formula	space group	theory	computed band-gap energy [eV]
Ge2Si	C2/c	HSE06@PBE	0.99
Mo2AlN3	R32	MS2	0.00